First-principles data

Compound, System, Method, Remark, net Bader charge on the Si atom involved in the reaction at the transition state [e], net Bader charge on the H atom involved in the reaction at the transition state [e]
α-quartz SiO2(10-10) with 7.6 vicinal silanols per nm², "etch step (*O)2Si(OH)2 + H2O(g) → (*O)Si(OH)3 + *OH (H2O breaking the Si-O back bond; once the site has reacted with 1 H2O), 1.31 nm² cell", r2SCAN+rVV10, charges from the smooth valence density, 3.23, 0.70